First-principles data

| crystal | system | method | remark | bond dissociation energy at 0 K [eV] |
|---|---|---|---|---|
| the gas-phase dissociation GaH3(SMe2) → GaH2(SMe2) + H | - | CCSD(T)//ωB97X-D3(BJ) | not checked against measurements | 3.51 |
| gas-phase dissociation RhCp(C2H4) → Rh(C2H4) + Cp | - | PBE0-D3(BJ)//ωB97X-D3(BJ) | not checked against measurements | 3.14 |
| gas-phase bond fission of SiFClBr yielding SiFBr + Cl | - | CCSD(T)//ωB97X-D3(BJ) | not checked against measurements | 2.72 |
| gas-phase dissociation BH2(OMe) → BH(OMe) + H | - | ωB97M-V//ωB97X-D3(BJ) | not checked against measurements | 4.47 |
| gas-phase bond fission of ZrOF yielding ZrF + O | - | B2GP-PLYP-D3(BJ)//ωB97X-D3(BJ) | not checked against measurements; a ground state's spin is unsure; spin-contaminated | 7.84 |
| gas-phase AsH₂(SH) fragmentation yielding AsH₂ and SH | - | r2SCAN-D4//ωB97X-D3(BJ) | not checked against measurements | 2.50 |
| gas-phase dissociation GeCl2(NMe2)2 → GeCl2(NMe2) + NMe2 | - | ωB97M-V//ωB97X-D3(BJ) | not checked against measurements | 3.00 |
| gas-phase dissociation C2H3F → CH2=CF + H | parent molecule: fluoroethylene | PBE0-D3(BJ)//ωB97X-D3(BJ) | not checked against measurements | 4.61 |